DFT results

Si, F interstitial defect, charge state +1, C2 symmetry / RPBE at r²SCAN's lattice / mean bond length d_F–Si from the defect F to its 2 nearest Si atoms (64-atom host supercell, 1×1×1 k-mesh): 1.779 angstrom